Q: What does DD-PBE0 on HSE06 geometries give for the $\mathrm{N_{O}}$–$\mathrm{Ga_{Al}}$ complex in alpha-Al$_2$O$_3$ (R$\bar{3}$c) (charge +2, spin 1/2, about C1 symmetry, nucleus: Al with 5 O at 1.84 to 1.96 Å and 1 N at 2.10 Å, 2.1 Å from the atom with the most spin)?
A: The e²qQ/h of ²⁷Al is 4.86 MHz and the Voronoi spin population of the atom is 0.004 electrons.

Q: What does DFT-HSE06 give for the $\mathrm{N_{i}}$–$\mathrm{B_{Al}}$ complex in wurtzite AlN (charge +1, spin 1, about Cs symmetry, nucleus: Al with 4 N at 1.84 to 1.89 Å, 2.66 Å from the atom with the most spin, mean of 2 alike) (remark: the ground state is unsure)?
A: The e²qQ/h of ²⁷Al is 12.4 MHz, the asymmetry parameter η is 0.22, the Voronoi spin population of the atom is 0.028 electrons, the l = 0 projected spin population in the atom's PAW sphere is 0.006 electrons, the PAW-sphere p spin population of the atom is 0.013 electrons and the d-projected spin magnetization within the atom's PAW sphere is 0.009 electrons.